DFT results

- potassium peroxydicarbonate (R-3c, no. 167): DFT (PBEsol) (remark: doubtful: the average over energy may be far from the value at the Fermi level itself, and can even change the other way) DOS within ~0.2 eV of E_F 1.079 states/eV per atom
- B19 WIr, under biaxial strain of -1.5% in the (100) plane: WC DOS within ~0.2 eV of E_F 0.592 states/eV per atom, mean carrier speed at the Fermi energy 6.074 10⁵ m/s